Simulation summary

With DFT-r2SCAN, we obtain for LaMn3Au2 (P6/mmm) a mean atomic volume of 20.1 Å³ per atom.
With DFT-r2SCAN, we obtain for CoAl2 (Fddd) a mean atomic volume of 13.5 Å³ per atom.
With r2SCAN+U, we obtain for NiIn2O4 (Imma) a total magnetic moment per atom of 0.00 μB per atom.
With DFT-PBEsol, we obtain for Ti5Ni8Ga3 (Pm-3m) a density of 7.58 g/cm³, an energy relative to the most stable decomposition products of 57 meV per atom and a density of states at the Fermi energy of 0.81 per eV per atom.
With DFT-r2SCAN, we obtain for Mg2PdPt (P4/mmm) a formation energy per atom of -0.82 eV per atom.
With DFT-r2SCAN, we obtain for Cu3V4O12 (Im-3) a density of 5.28 g/cm³, an energy relative to the most stable decomposition products of 52 meV per atom, a cohesive energy of the solid of 5.36 eV per atom and a density of states at the Fermi energy of 0.22 per eV per atom.
Calculations on Ca3C3Te (P-6m2) with r2SCAN+rVV10 yield a total magnetic moment per atom of 0.00 μB per atom.
With DFT-r2SCAN, we obtain for the (110) surface of ZrNb3Fe8 (I-42d) a surface formation energy of 2.63 J/m².
With DFT-r2SCAN, we obtain for V2FeIr (Pmmm) a density of 10.95 g/cm³, an energy relative to the most stable decomposition products of 31 meV per atom, a cohesive energy of the solid of 5.69 eV per atom and a density of states at the Fermi energy of 0.45 per eV per atom.
With r2SCAN+rVV10, we obtain for ScGe3As5 (P3m1) a mean atomic volume of 22.9 Å³ per atom.
Calculations on Na3SbTeSe3 (R3m) with r2SCAN+rVV10 yield a G-modulus of 7 GPa and a Young's modulus of 19 GPa.
Calculations on CuCdO2 (C2/m) with r2SCAN+U yield a total magnetic moment per atom of 0.00 μB per atom.